S incorporated on the Se sublattice (8-fold site) in Pd3Se2 (Cmcm, orthorhombic) (1 of 12 replaced) was studied in optB86b-vdW, where its electronic density of states near the Fermi level (within about 0.4 eV) equals 0.629 states/eV per atom.
Within MACE-MPA-0 (machine-learned potential), a neutral vacant Cu site in Au2Cu3 (R-3m, rhombohedral) (in the copper-rich limit, using a cell of 35 atoms) is found to have a defect formation energy of 0.39 eV.
The (100) surface of ScZrS (P4/nmm) (7.2 Å film) was studied in r2SCAN+SOC, where its computed energy gap equals 0.00 eV.
Within r2SCAN, the (10-11) facet of Ca4Pt3 (R-3m, rhombohedral) (slab thickness = 12.4 Å) is found to have a WF of 2.61 eV.
Within r2SCAN, SrN6 (Fddd, orthorhombic) is found to have an E_form of -0.23 eV per atom. When it is measured, the formation enthalpy is 8.8 kJ/mol (298 K).
Within r2SCAN, CoPd5As (P4/mmm, tetragonal) is found to have an a-axis lattice constant of 3.939 angstrom and a c-axis lattice parameter of 6.891 angstrom.
A neutral vacant Zn site (site 4 of 4) in MgCdZn4Te6 (P1, triclinic) (36-atom supercell, referenced to the pure elements) was studied in HSE06 (remark: doubtful: it includes the strain energy of another functional's geometry), where its defect formation energy equals 3.46 eV.
Within HISS, the (100) surface of FrNa2SbS4 (I-42m) (7.3 Å film) is found to have a computed direct gap E_g,dir of 3.888 eV.
Within r2SCAN, PtAu4 (I4/m, tetragonal) is found to have an a-axis lattice constant of 6.440 angstrom and a c-axis lattice parameter of 4.103 angstrom.
Zn incorporated on the Ga sublattice in BaGaBO3F2 (P63/m, hexagonal) (1 of 6 replaced) was studied in PBEsol, where its substitution energy equals 3.43 eV.
The (10-11) surface of Pd2Ni2Zn3 (R-3m) (10.5 Å film) was studied in HSE06 (remark: doubtful: it includes the strain energy of another functional's geometry), where its specific surface energy equals 1.36 J/m².
Within r2SCAN+SOC, the (100) surface of Pd2Au2Bi (P4/mbm) (10.8 Å film) is found to have an electronic density of states near the Fermi level (within about 0.2 eV) of 0.491 states/eV per atom.
The (100) surface of SrRhZn (P4/nmm) (11.2 Å film) was studied in r2SCAN+rVV10+SOC (remark: doubtful), where its electronic density of states near the Fermi level (within about 0.2 eV) equals 0.462 states/eV per atom.
Within vdW-DF-cx, a two-dimensional structure of LuHCl (R-3m, rhombohedral) (1-layer-thick film) is found to have an electronic density of states near the Fermi level (within about 0.2 eV) of 0.150 states/eV per atom.
Al incorporated on the Ge sublattice (5-fold site) in LaCuNiGe2 (Cmme, orthorhombic) (1 of 12 replaced) was studied in r2SCAN, where its substitution energy equals 0.72 eV.
Within r2SCAN+D3(BJ), IrIn2O6 (Pnnm) is found to have an electronic density of states near the Fermi level (within about 0.4 eV) of 0.528 states/eV per atom.
Within HSE06+D3, Mo2Se3Te (C2/m) is found to have an avg. interlayer spacing of 6.719 angstrom.
Within r2SCAN, a neutral O vacancy in NaCd2GaO4 (I-42m) (40-atom cell) is found to have a largest displacement magnitude among host-lattice atoms of 0.357 angstrom.
Within r2SCANh, the neutral Hf self-interstitial in HfPt2O6 (P-31m, trigonal) (supercell of 27 atoms) (remark: doubtful) is found to have a computed max. energy gap near E_F of 0.812 eV.
Pb4SeTe3 (Pmmm, orthorhombic) was studied in r2SCAN+SOC, where its computed energy gap between occupied and unoccupied states equals 0.019 eV.
Bi incorporated on the Te sublattice (site 1 of 5) in Hf3ZrSe3Te5 (P3m1, trigonal) (1 of 20 replaced) was studied in optB88-vdW (remark: doubtful: it includes the strain energy of another functional's geometry), where its substitution energy equals 1.58 eV.
Within HSE06, neutral Ca on the Cd site in CaH2CdO2Cl2 (P3m1, trigonal) (supercell of 32 atoms) is found to have an avg. 1NN radial relaxation around the defect (+ outward, − inward) of 0.113 angstrom and a largest displacement magnitude among host-lattice atoms of 0.260 angstrom.
Within r2SCAN+SOC, a neutral vacant C site (site 2 of 4) in HfTa5C6 (P4/mmm, tetragonal) (48-atom supercell, referenced to the pure elements) (remark: doubtful: it includes the strain energy of another functional's geometry) is found to have a defect formation energy of 0.98 eV.
The (10-10) facet of Ti5Si (R32, rhombohedral) (slab thickness = 4.3 Å) was studied in MACE-MPA-0 (machine-learned potential), where its specific surface energy equals 1.71 J/m².